germanium (Ge), N<sub>Ge</sub>-Al<sub>Ge</sub> associate, at the measured lattice, charge -1, spin 1/2, about Cs symmetry, nucleus: Ge with 3 Ge at 2.45 to 2.46 Å, with the most spin | HSE06 (remark: this charge is never the stable one; the isotropic part lacks core polarization) | ⁷³Ge principal hyperfine coupling constant of smallest magnitude -181 MHz | ⁷³Ge hyperfine principal value A<sub>2</sub> (ordered by magnitude) -181 MHz | ⁷³Ge A-tensor eigenvalue of largest magnitude -239 MHz
a 2-atom Rh cluster on hydroxylated monoclinic HfO2(-111), with 2.3 terminal OH and 2.3 bridging OH per nm², lowest form found, unreacted with the surface | HSE06+D3(BJ)//r2SCAN+rVV10 (remark: the same calculation in r2SCAN+rVV10 missed its lab check; rests on an intact structure that is metastable against reacting with the surface) | per-atom atomisation energy of the adsorbed cluster into gas-phase atoms, leaving the clean slab 2.62 eV
t-zirconia, Gd<sub>Zr</sub> center | HSE06 (remark: the host's gap may be too narrow; not checked against measurements; 4f levels left out) | (+1/−1) CTL above the VBM 1.50 eV | (+1/−1) CTL below the CBM 4.21 eV
C-type yttrium oxide, Zr<sub>Y</sub>-Al<sub>Y</sub> associate, charge 0, spin 1/2, on the Y site with 6 O at a mean 2.28 Å and the Y site with 6 O at a mean 2.28 Å, about C1 symmetry, nucleus: Al with 4 O at 1.82 to 1.86 Å, part of the defect, 3.26 Å from the atom with the most spin | PBEsol on HSE06 geometries | quadrupole coupling constant C<sub>Q</sub>(²⁷Al) -10.1 MHz | local spin population from Voronoi analysis 0.012 electrons